Computed values

RhIr₆Pt (P4/mmm, #123) was studied in r²SCAN, where its rhodium electric field gradient (V_zz) equals -0.59 ×10²¹ V/m² and its EFG asymmetry parameter η at the Rh site equals 0.00.